Computed values

At the ωB97M-V//PBE0-D3(BJ) level, the gas-phase reaction ZrEt4 + H2S → ZrEt3(SH) + C2H6 (remark: not checked against measurements) shows a 298 K reaction enthalpy of -156.2 kJ/mol, a Gibbs free energy change of the reaction at 298 K and 1 bar of -153 kJ/mol, a Gibbs free energy change of the reaction at 500 K and 1 bar of -152 kJ/mol and a Gibbs free energy change of the reaction at 700 K and 1 bar of -152 kJ/mol. According to PBE0-D3(BJ), the gas-phase reaction GeH3(SiH3) → GeH2 + SiH4 (remark: not checked against measurements) has a 298 K reaction enthalpy of 178.3 kJ/mol and a reaction entropy change at 298 K, 1 bar of 133 J/(mol K). According to r²SCAN-D4//ωB97X-D3(BJ), the gas-phase silylation ZrF4 + SiH4 → Zr(SiH3)F3 + HF (remark: not checked against measurements) has a ΔH_r(T = 298 K) of 229.7 kJ/mol. At the ωB97M-V//ωB97X-D3(BJ) level, the gas-phase abstraction Ni(EtCp)2 + H → Ni(cyclo[C(CHCH3)CHCHCHCH])(EtCp) + H2 (remark: this method missed its lab check on transition metals' reaction enthalpies) shows a ΔH_r(T = 298 K) of -83.1 kJ/mol, a molar Gibbs energy change on reaction at 100 °C and a pressure of 1 bar of -86.3 kJ/mol, a molar Gibbs energy change on reaction at 200 °C and a pressure of 1 bar of -87.5 kJ/mol, a molar Gibbs energy change on reaction at 300 °C and a pressure of 1 bar of -88.7 kJ/mol and a molar Gibbs energy change on reaction at 400 °C and a pressure of 1 bar of -90.0 kJ/mol. According to r²SCAN-D4//PBE0-D3(BJ), the gas-phase reaction PH2(OEt) → PH3 + MeCHO (remark: not checked against measurements) has a 298 K reaction enthalpy of 57.4 kJ/mol. According to ωB97M-V//ωB97X-D3(BJ), the gas-phase oxidative addition Co(CH2CHCH2)(CO)2 + SiH2Cl2 → Co(CH2CHCH2)(SiH2Cl)Cl(CO)2 (remark: this method missed its lab check on transition metals' reaction enthalpies; a species has a lower, rearranged form) has a ΔH_r(T = 298 K) of 11.0 kJ/mol, a molar Gibbs energy change on reaction at 100 °C and a pressure of 1 bar of 78.4 kJ/mol, a molar Gibbs energy change on reaction at 200 °C and a pressure of 1 bar of 96.5 kJ/mol, a molar Gibbs energy change on reaction at 300 °C and a pressure of 1 bar of 114.5 kJ/mol and a molar Gibbs energy change on reaction at 400 °C and a pressure of 1 bar of 132.2 kJ/mol. According to PBE0-D3(BJ)//ωB97X-D3(BJ), the gas-phase ligand-exchange reaction VOCl₃ + BH₃ → VH(O)Cl₂ + BH₂Cl (remark: not checked against measurements) has a ΔH_r(T = 298 K) of 32.9 kJ/mol. At the ωB97M-V//PBE0-D3(BJ) level, the gas-phase reaction Nb(O)Et3 → Nb(O)HEt2 + C2H4 (remark: not checked against measurements) shows a 298 K reaction enthalpy of 108.9 kJ/mol, a Gibbs free energy change of the reaction at 298 K and 1 bar of 76 kJ/mol, a Gibbs free energy change of the reaction at 500 K and 1 bar of 50 kJ/mol and a Gibbs free energy change of the reaction at 700 K and 1 bar of 24 kJ/mol.